a-InGaZnO (In:Ga:Zn = 4:1:1), nearest metal to an H on metal at an O vacancy holding two H (charge +2) | r2SCAN ΔSCF (remark: not checked against measurements; a learned potential made the glass; without the cell's charged background, about 0.2 eV higher per unit of positive charge; some sites aren't minima in HSE06; some sites include a lasting rearrangement of the glass) | core-level In 3d binding-energy shift (relative to its element's mean in the defect-free film, mean over 6 sites where that is In) 0.21 eV | core-level In 3d binding-energy shift (relative to its element's mean in the defect-free film, lowest of 6 sites where that is In) -0.02 eV | core-level In 3d binding-energy shift (relative to its element's mean in the defect-free film, highest of 6 sites where that is In) 0.45 eV | core-level In 3d binding-energy shift (relative to its element's mean in the defect-free film, mean over the 3 sites where it's bonded to 4 O and 1 H) 0.30 eV | core-level In 3d binding-energy shift (relative to its element's mean in the defect-free film, mean over the 3 sites where it's bonded to 5 O and 1 H) 0.13 eV
amorphous In-Zn oxide (In:Zn = 5:1), In atom (with a share of the trapped electrons; neighbours O at 2.07, 2.15, 2.26, 2.33 and 2.37 Å; nearest metal In at 2.89 Å; 4.11 Å from the defect) at interstitial H (charge -1; as a hydroxyl; nearest metals In at 2.5 Å, In at 2.5 Å, In at 2.6 Å, In at 2.9 Å and In at 2.9 Å) | HSE06 ΔSCF on r2SCAN geometries (remark: not checked against measurements; a learned potential made the glass; the structure isn't a minimum in HSE06; it may ionize in a larger cell; metals trap two of the electrons, and in HSE06 such forms are almost never as stable as charge +1; includes a lasting rearrangement of the glass; without the cell's charged background, about 0.2 eV higher per unit of positive charge) | core-level In 3d binding-energy shift (relative to its element's mean in the defect-free film) -0.58 eV
a-InGaZnO (In:Ga:Zn = 2:1:3), In atom (with a share of the trapped electrons; neighbours O at 2.09, 2.22, 2.26, 2.45 and 2.47 Å; nearest metal Zn at 2.65 Å; 5.4 Å from the defect) at an O vacancy holding one H (charge -1; as H on metal; the missing O was bonded to 1 Ga and 3 Zn; nearest metals Ga at 1.8 Å, Zn at 1.9 Å, Zn at 2.5 Å, Zn at 2.9 Å and Zn at 3.3 Å) | r2SCAN ΔSCF (remark: not checked against measurements; a learned potential made the glass; it may ionize in a larger cell; metals trap two of the electrons, and in HSE06 such forms are almost never as stable as charge +1; without the cell's charged background, about 0.2 eV higher per unit of positive charge) | core-level In 3d binding-energy shift (relative to its element's mean in the defect-free film) -1.12 eV
a-In-Ga-O (cation ratio In:Ga = 1:1), In atom (neighbours O at 2.05, 2.06, 2.08, 2.21 and 2.35 Å; nearest metal In at 3.01 Å; 2.61 Å from the defect) at interstitial H (charge +1; as a hydroxyl; nearest metals In at 2.6 Å, In at 2.6 Å, In at 3.0 Å, In at 3.4 Å and In at 3.4 Å) | HSE06 ΔSCF on r2SCAN geometries (remark: not checked against measurements; a learned potential made the glass; without the cell's charged background, about 0.2 eV higher per unit of positive charge) | core-level In 3d binding-energy shift (relative to its element's mean in the defect-free film) -0.02 eV
a-In-Zn-O (cation ratio In:Zn = 1:3), In atom (with a share of the trapped electrons; neighbours O at 2.12, 2.17, 2.25 and 2.30 Å; nearest metal In at 2.85 Å; 4.11 Å from the defect) at interstitial H (charge -1; as a hydroxyl; nearest metals Zn at 2.5 Å, In at 2.5 Å, Zn at 2.6 Å, In at 2.7 Å and Zn at 2.7 Å) | r2SCAN ΔSCF (remark: not checked against measurements; a learned potential made the glass; it may ionize in a larger cell; metals trap two of the electrons, and in HSE06 such forms are almost never as stable as charge +1; without the cell's charged background, about 0.2 eV higher per unit of positive charge) | core-level In 3d binding-energy shift (relative to its element's mean in the defect-free film) -0.64 eV
a-InGaZnO (In:Ga:Zn = 3:2:1), In atom (neighbours O at 2.04, 2.11, 2.23, 2.23 and 2.36 Å; H at 1.78 Å; nearest metal Ga at 3.09 Å; 1.78 Å from the defect) at interstitial H (charge -1; as H on metal; nearest metals In at 1.8 Å, In at 2.2 Å, Zn at 2.8 Å, In at 3.2 Å and Ga at 3.4 Å) | HSE06 ΔSCF on r2SCAN geometries (remark: not checked against measurements; a learned potential made the glass; usually not the lowest form at this charge; without the cell's charged background, about 0.2 eV higher per unit of positive charge) | core-level In 3d binding-energy shift (relative to its element's mean in the defect-free film) -0.83 eV
a-InGaZnO (In:Ga:Zn = 10:1:1), In atom (with a share of the trapped electrons; neighbours O at 2.16, 2.19, 2.22 and 2.28 Å; nearest metal In at 2.95 Å; 2.94 Å from the defect) at interstitial H (charge -1; as a hydroxyl; nearest metals In at 2.4 Å, In at 2.5 Å, In at 2.7 Å, In at 2.9 Å and Ga at 3.2 Å) | HSE06 ΔSCF on r2SCAN geometries (remark: not checked against measurements; a learned potential made the glass; it may ionize in a larger cell; metals trap two of the electrons, and in HSE06 such forms are almost never as stable as charge +1; includes a lasting rearrangement of the glass; without the cell's charged background, about 0.2 eV higher per unit of positive charge) | core-level In 3d binding-energy shift (relative to its element's mean in the defect-free film) -0.51 eV
a-In-Ga-O (cation ratio In:Ga = 1:5), In atom (neighbours O at 2.15, 2.18, 2.18 and 2.25 Å; H at 1.68 Å; nearest metal Ga at 2.84 Å; 1.68 Å from the defect) at an O vacancy holding one H (charge -1; as H on metal; the missing O was bonded to 1 In and 2 Ga; nearest metals Ga at 1.4 Å, Ga at 1.6 Å, In at 2.4 Å, Ga at 2.8 Å and Ga at 3.4 Å) | HSE06 ΔSCF on r2SCAN geometries (remark: not checked against measurements; a learned potential made the glass; metals trap two of the electrons, and in HSE06 such forms are almost never as stable as charge +1; without the cell's charged background, about 0.2 eV higher per unit of positive charge) | core-level In 3d binding-energy shift (relative to its element's mean in the defect-free film) -0.28 eV
a-In-Ga-O (cation ratio In:Ga = 1:2), In atom (with a share of the trapped electrons; neighbours O at 2.09, 2.13, 2.15, 2.59 and 2.64 Å; nearest metal Ga at 2.57 Å; 3.07 Å from the defect) at an O vacancy holding one H (charge -1; as H on metal; the missing O was bonded to 1 In and 3 Ga; nearest metals Ga at 1.4 Å, Ga at 2.0 Å, Ga at 2.3 Å, In at 3.1 Å and Ga at 3.3 Å) | LAK ΔSCF on r2SCAN geometries (remark: not checked against measurements; a learned potential made the glass; metals trap two of the electrons, and in HSE06 such forms are almost never as stable as charge +1; without the cell's charged background, about 0.2 eV higher per unit of positive charge) | core-level In 3d binding-energy shift (relative to its element's mean in the defect-free film) -0.40 eV
In<sub>2</sub>O<sub>3</sub> in the amorphous phase, In atom (with a share of the trapped electrons; neighbours O at 2.11, 2.24, 2.36 and 2.37 Å; nearest metal In at 2.82 Å; 2.71 Å from the defect) at interstitial H (charge -1; as a hydroxyl; nearest metals In at 2.5 Å, In at 2.6 Å, In at 2.7 Å, In at 2.8 Å and In at 2.9 Å) | r2SCAN ΔSCF (remark: not checked against measurements; a learned potential made the glass; it may ionize in a larger cell; metals trap two of the electrons, and in HSE06 such forms are almost never as stable as charge +1; includes a lasting rearrangement of the glass; without the cell's charged background, about 0.2 eV higher per unit of positive charge) | core-level In 3d binding-energy shift (relative to its element's mean in the defect-free film) 0.09 eV
a-InGaZnO (In:Ga:Zn = 2:1:2), metal atom (of those within 4 Å) whose 1s level changes most at interstitial H (charge +1) | r2SCAN ΔSCF (remark: not checked against measurements; a learned potential made the glass; without the cell's charged background, about 0.2 eV higher per unit of positive charge; some sites include a lasting rearrangement of the glass) | core-level In 3d binding-energy shift (relative to its element's mean in the defect-free film, mean over 12 sites where that is In) 0.30 eV | core-level In 3d binding-energy shift (relative to its element's mean in the defect-free film, lowest of 12 sites where that is In) -0.09 eV | core-level In 3d binding-energy shift (relative to its element's mean in the defect-free film, highest of 12 sites where that is In) 0.65 eV | core-level In 3d binding-energy shift (relative to its element's mean in the defect-free film, mean over the 6 sites where it's bonded to 5 O) 0.38 eV | core-level In 3d binding-energy shift (relative to its element's mean in the defect-free film, mean over the 5 sites where it's bonded to 6 O) 0.15 eV
a-In-Zn-O (cation ratio In:Zn = 2:1), metal with a share of the trapped electrons at an O vacancy (charge 0) | r2SCAN ΔSCF (remark: not checked against measurements; a learned potential made the glass; some sites may ionize in a larger cell; some sites aren't minima in HSE06; some sites include a lasting rearrangement of the glass) | core-level In 3d binding-energy shift (relative to its element's mean in the defect-free film, mean over the 3 sites where it's bonded to 5 O) -0.39 eV
a-In-Ga-O (cation ratio In:Ga = 3:1), In atom (neighbours O at 2.09, 2.14, 2.21, 2.24 and 2.28 Å; H at 1.84 Å; nearest metal Ga at 3.09 Å; 1.84 Å from the defect) at an O vacancy holding two H (charge 0; as two H on metals; the missing O was bonded to 3 In and 1 Ga; nearest metals In at 2.1 Å, Ga at 2.2 Å, In at 2.3 Å, In at 2.4 Å and In at 3.3 Å) | HSE06 ΔSCF on r2SCAN geometries (remark: not checked against measurements; a learned potential made the glass) | core-level In 3d binding-energy shift (relative to its element's mean in the defect-free film) -0.35 eV
amorphous HfO<sub>2</sub> film on amorphous InGaZn<sub>4</sub>O<sub>7</sub>, In atom (bonded to 5 O at 2.09 to 2.33 Å; 3.8 Å from the defect's centre; 4.1 Å into the amorphous InGaZn4O7 from the interface) at a Zn vacancy with added H (charge +2; spin moment 1 μB; 2.5 Å into the amorphous InGaZn4O7 from the interface) in a stack | HSE06 ΔSCF (remark: atoms' shifts narrowly missed their lab check; one small model of the interface; the mean of any spin-split line; includes a wider rearrangement of the stack; atoms move off their sites; the passivant doesn't stay bonded at the defect) | core-level In 3d binding-energy shift (relative to the same atom without the defect) -0.16 eV
a-In-Ga-O (cation ratio In:Ga = 2:1), In atom (with a share of the trapped electrons; neighbours O at 2.14, 2.19, 2.30, 2.31 and 2.33 Å; nearest metal Ga at 2.73 Å; 1.95 Å from the defect) at an O vacancy holding one H (charge -1; as H on metal; the missing O was bonded to 2 In and 1 Ga; nearest metals Ga at 1.6 Å, In at 1.9 Å, In at 2.4 Å, In at 3.1 Å and Ga at 3.1 Å) | HSE06 ΔSCF on r2SCAN geometries (remark: not checked against measurements; a learned potential made the glass; metals trap two of the electrons, and in HSE06 such forms are almost never as stable as charge +1; without the cell's charged background, about 0.2 eV higher per unit of positive charge) | core-level In 3d binding-energy shift (relative to its element's mean in the defect-free film) -0.39 eV
a-In-Zn-O (cation ratio In:Zn = 1:2), In atom (neighbours O at 2.11, 2.11, 2.18, 2.18, 2.19 and 2.27 Å; nearest metal Zn at 3.10 Å), quenched structure 3, no defects | r2SCAN ΔSCF (remark: not checked against measurements; a learned potential made the glass) | core-level In 3d binding-energy shift (relative to its element's mean in the defect-free film) -0.48 eV
amorphous Al2O3 on amorphous InGaZnO4, In atom (bonded to 4 O at 2.12 to 2.16 Å and 1 S at 2.55 Å; bonded to the added S; 0.7 Å into the amorphous Al2O3 from the interface) at an O vacancy with added S (charge 0; 1.6 Å into the amorphous InGaZnO4 from the interface) in a stack | r2SCAN ΔSCF on HSE06 geometries (remark: atoms' shifts narrowly missed their lab check; one small model of the interface; the band offset between the layers probably has the wrong sign) | core-level In 3d binding-energy shift (relative to the mean line inside the amorphous InGaZnO4 without the defect) 0.14 eV
amorphous In-Ga-Zn oxide (In:Ga:Zn = 1:4:1), In atom (with a share of the trapped electrons; neighbours O at 2.25, 2.30, 2.35 and 2.44 Å; nearest metal Zn at 3.21 Å; 2.29 Å from the defect) at an O vacancy (charge 0; the missing O was bonded to 1 In, 1 Ga and 1 Zn; nearest metals In at 2.3 Å, Zn at 2.3 Å, Ga at 2.6 Å, Ga at 2.6 Å and Zn at 3.2 Å) | LAK ΔSCF on r2SCAN geometries (remark: not checked against measurements; a learned potential made the glass; it may ionize in a larger cell; includes a lasting rearrangement of the glass) | core-level In 3d binding-energy shift (relative to its element's mean in the defect-free film) -1.15 eV
CuAu-I ordered InGaAs2 in P-4m2, Hg on Ga's site, In and Ga in alternate (001) planes (the real alloy is mostly random), charge -1, atom: In with 4 As at 2.59 to 2.64 Å, 4.2 Å from the defect | HSE06 ΔSCF on r2SCAN geometries (remark: such values missed their lab check, which had only other elements; one k-point can split like atoms by about 0.3 eV) | core-level In 3d binding-energy shift (relative to the perfect crystal) -0.27 eV
amorphous In-Ga-Zn oxide (In:Ga:Zn = 1:1:4), In atom (with a share of the trapped electrons; neighbours O at 2.17, 2.28, 2.29 and 2.44 Å; H at 2.02 Å; nearest metal In at 2.80 Å; 2.02 Å from the defect) at an O vacancy with one H 3.6 Å away (charge -1; as H on metal; the missing O was bonded to 2 In and 2 Zn; the metals nearest to the vacant site are In at 1.8 Å, In at 2.1 Å, Zn at 2.3 Å, Zn at 2.4 Å and In at 3.5 Å) | r2SCAN ΔSCF (remark: not checked against measurements; a learned potential made the glass; it may ionize in a larger cell; metals trap two of the electrons, and in HSE06 such forms are almost never as stable as charge +1; without the cell's charged background, about 0.2 eV higher per unit of positive charge) | core-level In 3d binding-energy shift (relative to its element's mean in the defect-free film) -0.65 eV
amorphous In-Ga-Zn oxide (In:Ga:Zn = 5:1:3), In atom (with a share of the trapped electrons; neighbours O at 2.15, 2.16, 2.35 and 2.35 Å; nearest metal Zn at 2.96 Å; 1.63 Å from the defect) at an O vacancy with one H 3.8 Å away (charge -1; as H on metal; the missing O was bonded to 1 Ga and 2 Zn; the metals nearest to the vacant site are In at 1.6 Å, In at 1.8 Å, Zn at 1.9 Å, Zn at 3.5 Å and In at 3.6 Å) | LAK ΔSCF on r2SCAN geometries (remark: not checked against measurements; a learned potential made the glass; it may ionize in a larger cell; metals trap two of the electrons, and in HSE06 such forms are almost never as stable as charge +1; without the cell's charged background, about 0.2 eV higher per unit of positive charge) | core-level In 3d binding-energy shift (relative to its element's mean in the defect-free film) -0.41 eV
a-InGaZnO (In:Ga:Zn = 5:1:6), In atom (neighbours O at 2.03, 2.03 and 2.10 Å; H at 1.73 Å; nearest metal Zn at 3.25 Å; 1.73 Å from the defect) at an O vacancy holding one H (charge +1; as H on metal; the missing O was bonded to 2 In and 2 Zn; nearest metals Zn at 2.0 Å, In at 2.1 Å, In at 2.1 Å, Ga at 3.7 Å and Ga at 3.7 Å) | LAK ΔSCF on r2SCAN geometries (remark: not checked against measurements; a learned potential made the glass; includes a lasting rearrangement of the glass; without the cell's charged background, about 0.2 eV higher per unit of positive charge) | core-level In 3d binding-energy shift (relative to its element's mean in the defect-free film) -0.06 eV
amorphous In-Ga-Zn oxide (In:Ga:Zn = 1:3:2), In atom (with a share of the trapped electrons; neighbours O at 2.10, 2.21, 2.23 and 2.56 Å; nearest metal Zn at 2.57 Å; 2.73 Å from the defect) at interstitial H (charge -1; as a hydroxyl; nearest metals Zn at 2.4 Å, Zn at 2.4 Å, Zn at 2.4 Å, Ga at 2.6 Å and In at 2.7 Å) | HSE06 ΔSCF on r2SCAN geometries (remark: not checked against measurements; a learned potential made the glass; metals trap two of the electrons, and in HSE06 such forms are almost never as stable as charge +1; includes a lasting rearrangement of the glass; without the cell's charged background, about 0.2 eV higher per unit of positive charge) | core-level In 3d binding-energy shift (relative to its element's mean in the defect-free film) -0.96 eV
a-InGaZnO (In:Ga:Zn = 3:1:1), In atom (neighbours O at 2.07, 2.14, 2.15, 2.19 and 2.34 Å; nearest metal In at 3.29 Å; 2.66 Å from the defect) at an O vacancy (charge +2; the missing O was bonded to 4 In; nearest metals In at 2.2 Å, In at 2.6 Å, In at 2.7 Å, In at 3.1 Å and In at 3.6 Å) | HSE06 ΔSCF on r2SCAN geometries (remark: not checked against measurements; a learned potential made the glass; without the cell's charged background, about 0.2 eV higher per unit of positive charge) | core-level In 3d binding-energy shift (relative to its element's mean in the defect-free film) 0.46 eV